DFT results

compound & system & theory & remark & result \\
\hline
SiH(NMe2)3 adsorbed on bare Cu(111) & molecularly adsorbed at 1.14 per nm² & r2SCAN+rVV10 & - & surface preparation energy (distortion to the adsorption geometry) 0.02 eV; adsorbate deformation energy 0.21 eV; interaction energy of the strained adsorbate and surface in the distortion/interaction analysis -1.35 eV; non-local dispersion part of the adsorption energy -0.72 eV \\
surface-hydroxylated m-HfO2(-111) (2.3 OH_t and 2.3 OH_br per nm²) & Hf atom (in C5H5Hf; bonded to 5 C, and to 3 O of the surface) of the adsorbed product of the step O-H* + (O)2Hf(C5H5)(NMe2)* → (O)3Hf(C5H5)* + HNMe2 (earlier: HfCp(NMe2)3 binds at O-H and loses NMe2 as HNMe2, then the grafted group loses NMe2 as HNMe2 to another O-H), adsorption density 0.76 nm⁻² & PBEsol ΔSCF on r2SCAN+rVV10 geometries & its lab check passed, but had no case like this; the product may have lower forms; less sure for a transition metal in a compound & Hf 4f7/2 CLS relative to the substrate component -0.03 eV \\
a-InGaZnO (In:Ga:Zn = 2:2:1) & O atom (bonded to 2 In, 1 Ga and 1 Zn; 3.18 Å from the defect) at interstitial H (charge +1; as a hydroxyl; nearest metals In at 2.3 Å, Ga at 2.6 Å, In at 2.6 Å, In at 2.7 Å and Ga at 2.9 Å) & r²SCAN & not checked against measurements; a learned potential made the glass; without the cell's charged background, about 0.2 eV higher per unit of positive charge; with the core hole its sign may differ & initial-state O 1s core-level binding energy shift relative to the O average in the defect-free film -0.36 eV; initial-state O 1s core-level binding energy shift relative to the same atom in the defect-free structure -0.12 eV \\
Al(C2H5)Br2* dissociation into AlBr2* and C2H5* on the Al/Sc-terminated Al3Sc(111) surface & - & harmonic transition-state theory on optB88-vdW//rev-vdW-DF2 & the same calculation in rev-vdW-DF2 missed its lab check on barriers & 200 °C forward rate constant, log10(k/s⁻¹) 1.1; 300 °C forward rate constant, log10(k/s⁻¹) 3.0; 400 °C forward rate constant, log10(k/s⁻¹) 4.3; log10 of the backward rate constant in site⁻¹ s⁻¹ at 300 °C and unit coverages 7.2; log10 of the fraction of gas-phase collisions with the surface that lead to reaction at 300 °C 0.0 \\
bare (100)-oriented silicon surface with asymmetric dimers in a primitive (2×2) pattern & N atom (bonded to 2 C and Ta, and to Si of the surface; N-C 1.48 Å, N-Ta 2.47 Å, N-surface Si 1.89 Å) of intact adsorbed Ta(NMe2)5, adsorption density 0.85 nm⁻² & HSE06 ΔSCF on r2SCAN+rVV10 geometries & not checked against measurements; partly dissociated, with a bond stretched by over 18%; at best metastable, as a reacted form is lower & core-level N 1s binding-energy shift (relative to N bonded to 2 C and Ta in gaseous Ta(NMe2)5, 1.44, 1.45 and 2.03 Å from its heavy neighbours) 2.00 eV \\
(2×2)-O_fcc/Ir(111) at θ_O = 0.25 & C atom (bonded to O and 2 C, and to O of the surface) of intact adsorbed hexafluoroacetylacetone (enol), adsorption density 0.98 nm⁻² & r2SCAN+rVV10 & a bond of the surface opens & C-O bond distance 1.49 Å; internuclear distance of the carbon-carbon bond 1.55 Å; carbon–oxygen bond distance to the surface 1.33 Å; z coordinate relative to the highest non-hydrogen atom of the slab without adsorbate 1.3 Å \\
the gas-phase reaction Al(EtCp) → Al + EtCp & - & a collision-limit estimate on CCSD(T)//PBE0-D3(BJ) with Lindemann falloff & not checked against measurements & decadic logarithm of the maximum rate coefficient in s⁻¹ at 300 °C in 100 Pa of N2 -17.1 \\
C2H2 adsorbed on Ru/Si-terminated CsCl-type RuSi(110) & - & RPBE//rev-vdW-DF2 & the same calculation in rev-vdW-DF2 missed its lab check on binding energies & harmonic Gibbs free energy of adsorption at 10 Pa and 200 °C 0.19 eV; harmonic Gibbs free energy of adsorption at 10 Pa and 300 °C 0.45 eV; harmonic Gibbs free energy of adsorption at 10 Pa and 400 °C 0.71 eV \\
OH- and NH-terminated β-Si3N4(0001) (6.0 OH/nm², 6.0 NH/nm²) & reaction O-H* + RuCpEt(CO)2 → O-RuEt(CO)2* + CpH (RuCpEt(CO)2 = dicarbonyl(cyclopentadienyl)(ethyl)ruthenium), in-plane cell area 1.50 nm², pressure of the gas 10 Pa & transition-state theory on r2SCAN+rVV10 & this method missed its lab check on sticking probabilities; the slab has a lower form; with estimated vibrations & log10 of the net rate per site in s⁻¹ at 150 °C, ignoring competing reactions -13.8; log10 of the net rate per site in s⁻¹ at 250 °C, ignoring competing reactions -10.9; log10 of the net rate per site in s⁻¹ at 350 °C, ignoring competing reactions -9.0; log10 of the net rate per site in s⁻¹ at 450 °C, ignoring competing reactions -7.7 \\
amorphous InGaZnO4 (cooled at 3 K/ps) & O atom (neighbours Ga at 1.81 Å (which has 4 O), Ga at 1.84 Å (4 O), In at 2.21 Å (6 O); H at 2.24 Å; 2.24 Å from the defect) at an O vacancy holding two H (charge 0; as two H on metals; the missing O was bonded to 2 In and 1 Zn; nearest metals In at 2.0 Å, In at 2.1 Å, Zn at 2.2 Å, Ga at 2.9 Å and Zn at 3.3 Å) & HSE06 on r2SCAN geometries & such values missed their lab check; a learned potential made the glass & electric quadrupole coupling constant C_Q of the O-17 nucleus 5.38 MHz; η (EFG) 0.49 \\
amorphous TiO2 with 4.1 OH per nm² & reaction MoOCl4 → MoOCl3* + Cl*, 1.46 nm² cell & rev-vdW-DF2//r2SCAN+rVV10 & r2SCAN+rVV10 missed its lab check on barriers; a lower path may exist; one patch of a glass that a learned potential made & reaction barrier from the adsorbed state 0.53 eV; ΔE‡ relative to the separated reactants -0.46 eV \\
reaction Mo((CH3)3CN)2(N(CH3)2)2(g) + 2/3 Si3H8(g) → MoSi2(s) + 2 CH3C(CH2)CH3(g) + 2 CH3NCH2(g) + 14/3 H2(g) + N2(g) & - & ωB97M(2) with measured sublimation enthalpies and rev-vdW-DF2's formation energy of the solid & the same calculation in ωB97M-V missed its lab check & enthalpy of reaction at 298 K 0.58 eV \\
aqueous-phase reaction of HF, aided by H3O⁺, with the silicon nitride model compound Si(NHSiH3)(NH2)2-NHSiH3 to break the Si–N bond & reactants plus 3 explicit H2O, preformed etchant complex conc. 1 M, associative mechanism & LC-ωPBE-D3(BJ)/SMD//B3LYP-D4 & this method missed its lab check; in ωB97M-V/SMD it lies below a neighboring minimum, so is no barrier from that side & G(TS3, H transfer) − G(isolated reactants) at 25 °C -69.4 kJ/mol \\
amorphous WO3 surface bearing 4.1 OH groups per square nanometer, a model of the native oxide on W metal & reaction Hf(OiPr)4 → Hf(OiPr)3* + OiPr* (Hf(OiPr)4 = tetraisopropoxohafnium), 1.46 nm² of surface per supercell & rev-vdW-DF2//r2SCAN+rVV10 & r2SCAN+rVV10 missed its lab check on barriers; one patch of a glass that a learned potential made & reaction barrier from the adsorbed state 0.72 eV; ΔE‡ relative to the separated reactants -1.24 eV \\
N2H4* dissociation to NH2NH* and H* on the Ru(0001) surface at a Cp precoverage of 1.9 nm⁻² & slab area 1.59 × 10⁻¹⁴ cm² per cell & harmonic transition-state theory on RPBE//rev-vdW-DF2 & - & 200 °C forward rate constant, log10(k/s⁻¹) 7.9; 300 °C forward rate constant, log10(k/s⁻¹) 8.9; 400 °C forward rate constant, log10(k/s⁻¹) 9.6; log10 of the backward rate constant in site⁻¹ s⁻¹ at 300 °C and unit coverages 1.5 \\
bare W(110) & reaction HfCl4 → HfCl3* + Cl* at a full inhibitor layer of CF3COOH (bound by CF3COOH → C2OF3* + O* + ½ H2; 3.4 per nm²), 1.48 nm² cell & rev-vdW-DF2//r2SCAN+rVV10 & not checked against measurements; from a constrained structure, not a true saddle & ΔE‡ relative to the separated reactants -0.89 eV; reaction barrier from the adsorbed state 0.03 eV; ΔETS = ETS(with inhibitor) − ETS(without inhibitor), best site on each surface 1.73 eV \\
a-InGaZnO (In:Ga:Zn = 1:3:2) & O atom (bonded to 2 Ga and 1 Zn at 1.85 to 1.88 Å), defect-free, melt-quenched sample 4 & r²SCAN & such values missed their lab check; a learned potential made the glass & electric quadrupole coupling constant C_Q of the O-17 nucleus 5.97 MHz; η (EFG) 0.62 \\
gas-phase dissociation AlH3(NEtMe2)⁺ → AlH3 + NEtMe2⁺ & - & ωB97M-V//ωB97X-D3(BJ) & not checked against measurements & dissociation energy D_0 0.46 eV \\
a-Al2O3 with an OH site density of 7.2 sites/nm² & reaction Mo(MeCp)(CO)2(NO) → Mo(MeCp)(CO)(NO)* + CO (Mo(MeCp)(CO)2(NO) = dicarbonyl(methylcyclopentadienyl)(nitrosyl)molybdenum) at a full inhibitor layer of acetylacetone (enol) (bound by Hacac + OH* → C5H7O2* + H2O; 3.6 per nm²), less one molecule per cell,, in-plane cell area 1.11 nm², pressure of the gas 10 Pa & transition-state theory on r2SCAN+rVV10 & not checked against measurements; one patch of a glass that a learned potential made; the slab has a lower form; with estimated vibrations & log10 A (s⁻¹), reaction from the adsorbed state, 250 °C 11.3; log10[k(250 °C)/s⁻¹] for the adsorbed precursor state reacting -8.5 \\
gas-phase reaction SiH2(NEt2)2 → SiH2(NHEt)(NEt2) + C2H4 & - & CCSD(T)//PBE0-D3(BJ) & not checked against measurements & ΔH‡ (298 K), one step 284.7 kJ/mol \\
hexagonal SiC (4H, P6₃mc) containing 7.6×10²⁰ B atoms/cm³ in place of 1.56% of the Si atoms & ordered neutral h-site dopants, 4 C neighbors, undoped-host lattice (r2SCAN), site sym. 3m, w/o SOC & LAK on r2SCAN geometries & the same calculation in HSE06 missed its lab check; another form is close in energy, and other methods may prefer it & hole optical mass from rigid-band filling of the pure host to the same carrier concentration 1.09 m₀; rigid-band unscreened plasma energy of the pristine host at equal hole density 0.978 eV \\
gas-phase electron-impact dissociative ionization Ir(OAc) + e⁻ → Ir⁺ + OAc + 2e⁻ & - & PBE0-D3(BJ)//ωB97X-D3(BJ) & not checked against measurements; a ground state's spin is unsure & thermochemical threshold at 0 K 11.78 eV \\
CH2NCH* → CH2NC* + H* on Ni/Si-terminated NiSi(111) & - & rev-vdW-DF2 & - & d(C–H) at the transition state for the bond being cleaved 1.65 Å; modulus of the imaginary harmonic frequency of the transition structure on a rigid slab 878 cm-1; net Bader charge of the adsorbate at the transition state -1.98 e; ZPE correction to Ea,fwd -0.15 eV \\
gaseous TaH2Cl2 & name: dichlorodihydridotantalum & PBE0-D3(BJ)//ωB97X-D3(BJ) & not checked against measurements & vertical ionization potential 7.96 eV; adiabatic ionization energy (AIE) 7.70 eV; vertical electron affinity (VEA) 1.13 eV; EA_adiab 1.39 eV; VDE (anion) 1.82 eV \\
gaseous Fe(CO)2(NO)2 & name: dicarbonyldinitrosyliron & ωB97M-V//ωB97X-D3(BJ) & spin-contaminated & Fe 3d contribution to the hole orbital after ionisation without geometry relaxation 75 %; C 2s contribution to the hole orbital after ionisation without geometry relaxation 7 %; O 2p contribution to the hole orbital after ionisation without geometry relaxation 7 %; root-mean-square (RMS) radius of the orbital from which the electron is removed in vertical ionization 1.2 Å \\
gas-phase ion-pair formation e⁻ + Li(Me-amd) → Li⁺ + Me-amd⁻ + e⁻ & Me-amd: N,N'-dimethylacetamidinato & r2SCAN-D4//ωB97X-D3(BJ) & not checked against measurements & thermochemical threshold at 0 K 7.35 eV \\
dissociative attachment process e + NbI5 → I⁻ + NbI4 in the gas phase & - & ωB97M-V//ωB97X-D3(BJ) & not checked against measurements; far from the other functionals & thermochemical threshold at 0 K -1.89 eV \\
RhCl(PF3)2 adsorbed on Al/Rh-terminated RhAl(110) & - & optB88-vdW//rev-vdW-DF2 & the same calculation in rev-vdW-DF2 missed its lab check; some starts fell apart, so it may be short-lived & E_ads (negative if bound) -3.14 eV; E_f [Rh(s)/HCl(g)/HF(g)/PH3(g)/H2(g) references] -6.16 eV \\
SiF* ⟶ F* + Si* dissociation on the Si-terminated (110) facet of Mo3Si & - & r2SCAN+rVV10//rev-vdW-DF2 & the same calculation in rev-vdW-DF2 missed its lab check & activation barrier relative to the adsorbed reactant 0.64 eV \\
amorphous Ga-Zn mixed oxide with a molar Ga-to-Zn ratio of 2:1 & Ga atom (neighbours O at 1.82, 1.85, 1.86 and 1.89 Å; nearest metal Ga at 3.03 Å; 4.31 Å from the defect) at an O vacancy (charge +1; the missing O was bonded to 2 Ga and 1 Zn; nearest metals Zn at 1.6 Å, Ga at 1.7 Å, Ga at 3.1 Å, Ga at 3.3 Å and Ga at 3.3 Å) & r²SCAN & not checked against measurements; a learned potential made the glass; this method's Ga and In couplings were 30 to 70% too small in two measured radicals; the isotropic part lacks core polarization; this form is never the stable one in HSE06 & a_iso for ⁶⁹Ga 131 MHz; principal value of A(⁶⁹Ga) with the smallest magnitude 127 MHz; intermediate-magnitude principal value of the ⁶⁹Ga hyperfine tensor 127 MHz; principal ⁶⁹Ga HFCC (largest in magnitude) 139 MHz \\
hydroxylated α-cristobalite SiO2(101) (single silanols, 4.9 OH/nm²) & band of the O-H stretch of hydrogen-bonded OH bonded to Si (2 modes per cell) at the reacting site before the step Hf-O-H* + SiCl4 → Hf-O-SiCl3* + HCl (earlier: HfCl4 binds at O-H and loses Cl as HCl, then H2O replaces the grafted group's Cl with OH, releasing HCl (three times)), computational cell 1.6 nm² in area & GGA-PBEsol & not checked against measurements; rough, from few k-points & absolute IR intensity A per cell (E ∥ surface, both directions summed) 3400 km/mol \\
H2S adsorbed on fluorinated bixbyite In2O3(111) with 10.1 F per nm² & molecularly adsorbed at 0.56 per nm² & ωB97M-V//r2SCAN+rVV10 & not checked against measurements; one of several forms of this termination; a bond of the surface opens & adsorption energy E_ads (negative = exothermic) -1.10 eV \\